(001)-oriented orthorhombic yttrium nickel germanide YNiGe2 surface (Cmcm), 6.2 Å thick film by DFT-HSE06 (remark: doubtful: it includes the strain energy of another functional's geometry) => surface formation energy 1.24 J m-2
CaIrO3-type magnesium metasilicate, magnesium-site lutetium, 1 of 6 replaced by DFT-PBEsol => ΔE_sub 1.73 eV
tetragonal Co3Zn intermetallic (P4/mmm) by DFT-r2SCAN => lattice parameter a 2.542 Å, lattice parameter c 7.082 Å, mass per unit volume 8.789 g/cm³, average nearest-neighbor distance ⟨d_NN⟩ 2.480 Å, shortest nearest-neighbor distance 2.459 Å
PtCu4, (001) film, about 7 Å thick, with Co for the outermost Cu by DFT-PBEsol => calculated bandgap 0.00 eV
monoclinic NbWAl6 intermetallic (C2/m), (010)-oriented surface, 5.8 Å thick film by AM05 (remark: doubtful: it includes the strain energy of another functional's geometry) => surface formation energy 2.16 J m-2
Ru4Cu3O12 (Im-3), N substituting for O, 1 in 24 by DFT-HSE06 => ΔE_sub 2.21 eV
(001)-oriented tetragonal CsO4Br surface (I41/amd), 7.4 Å thick film by DFT-PBEsol => electron affinity 3.71 eV
KZnSb (P63/mmc), (11-20) surface, 9.0 Å film by DFT-HSE06 => average nearest-neighbor distance ⟨d_NN⟩ 2.831 Å, height difference between the highest and lowest nuclei in the film 7.290 Å, shortest nearest-neighbor distance 2.485 Å
rhombohedral SrCdAsI (R-3m), nanosheet, layer count 1 by r2SCAN+D3(BJ) => cleaving energy 0.19 J m-2
cubic perovskite BaMoO3 (Pm-3m) by DFT-HSE06 => electronic DOS in a window of about ±0.4 eV centered on the Fermi energy 0.303 states/eV per atom
rhombohedral sodium barium ruthenium oxide NaBa3RuO6 (R-3c), barium-site cesium, 1 of 12 replaced by mBEEF (remark: not the ground state; doubtful: it includes the strain energy of another functional's geometry) => ΔE_sub 4.24 eV
(010)-oriented orthorhombic manganese hafnium tungsten oxide Mn2HfWO8 surface (Cmmm), 10.5 Å thick film by LDA+U (remark: not the ground state) => largest on-site spin moment 3.813 μB